Computed values

At the r2SCAN meta-GGA level, the SrLa7Cu4Sn4O24(0 0 1) surface (Pm) shows a surface energy of 1.3 J/m2.
According to r2SCAN meta-GGA, RaAlF5 (P212121) has a volume of 14 Å³/atom.
According to a fit to the RPA's screening (on r2SCAN's bands), BeO (Pm-3n) has an inverse range of the screening of 1.46 Å⁻¹.
At the r2SCAN meta-GGA level, the LaZn2Al2(1 1 0) surface (I4/mmm) shows a surface energy of 1.3 J/m2.
According to DFT (PBEsol), the La3Pd4(02-21) surface (R-3) has a work function of 2.8 eV.
According to r2SCAN meta-GGA, BaScCl5 (C2/c) has a volume of 24 Å³/atom.
According to r2SCAN+rVV10, a neutral Se vacancy in In2BiSe (P-3m1) (Se-rich) has a formation energy of 1.5 eV.
According to r2SCAN+rVV10, Cs2WSe4 (Pnma) has a net magnetic moment of 0.0 μB/atom.
According to r2SCAN meta-GGA, the (10-11) surface of Hf2GaN (P63/mmc) has a surface energy of 1.8 J/m2.
At the RPBE level, the face-centered cubic Rh(2 1 0) surface (slab: large) shows an adsorption energy of CO by RPBE of -1.755 eV.
At the r2SCAN meta-GGA level, CoGaSn (F-43m) shows a mean energy of a set of vacancies of 0.36 eV.
At the r2SCAN+D4 level, TeSe2 (R-3m) shows a formation energy of 0.0 eV/atom.